With PW91, we obtain for a neutral Si antisite on the Ru site in FeSi-type ruthenium monosilicide (supercell of 32 atoms) (remark: doubtful) a total magnetic moment per cell of 0.333 μB and a highest spin magnetic moment among all atomic sites of 0.033 μB.